Calculated properties

monoclinic HfO₂, (Lu_Hf–Sn_Hf) defect complex, charge +1, spin 1, about C1 symmetry, nucleus: Lu with 7 O at 2.19 to 2.38 Å, part of the defect, 2.23 Å from the atom with the most spin by HSE06 (remark: the isotropic part lacks core polarization) => smallest in absolute value of the three ¹⁷⁵Lu principal hyperfine couplings -0.57 MHz, principal ¹⁷⁵Lu hyperfine value (middle in size) -2.92 MHz, principal ¹⁷⁵Lu hyperfine value (largest in size) 19.1 MHz